Calculated properties

## HfP2Se6 [R3, no. 146], temp. 300 K
r2SCAN+rVV10 results
50% thermal conductivity accumulation frequency: 30 1/cm
90% thermal conductivity accumulation frequency: 57 1/cm

## In2TeS2 [I41md], electrons
HSE06 with spin–orbit coupling results
thermopower at room temperature for a doping level of 1e+18 cm⁻³: -318 μV/K
thermopower at room temperature for a doping level of 1e+19 cm⁻³: -138 μV/K
thermopower at room temperature for a doping level of 1e+20 cm⁻³: -37 μV/K

## InGa3O6 [P-1], Ga 2p3/2 core level
HSE06 results
E_B measured from E_VBM: 1111.83 eV

## ZrRuTe [F-43m, no. 216]
r²SCAN results
strongest IR peak position: 210 1/cm
maximum IR mode intensity: 1470 km/mol
total infrared intensity: 1622 km/mol
maximum polar-mode LO frequency ω_LO: 267 1/cm